A Fe substitutional on Hf (Fe$_{Hf}$) in monoclinic HfO$_{2}$ (spin magnetic moments of 4 and 5 μB in charge states 0 and -1, respectively) was studied in DD-r²SCAN (remark: the spin is unsure; such values missed their lab check), where its vertical transition energy for radiative electron capture, initial charge state 0 equals 4.51 eV.
Within HISS, a Pd substitutional on Al (Pd$_{Al}$) in α-Al$_{2}$O$_{3}$ (R$\bar{3}$c) (spin magnetic moments of 2 and 1 μB in charge states -1 and -2, respectively) (remark: such values missed their lab check) is found to have a vertical transition energy for radiative electron capture, initial charge state -1 of 1.50 eV, a vertical optical ionization energy, electron to the conduction band, initial charge state -2 of 4.70 eV, an E$_{em}$ for hole capture at q = -2 (vertical, if radiative) of 4.74 eV and an optical ionization energy (vertical) for hole detrapping from charge -1 of 7.94 eV.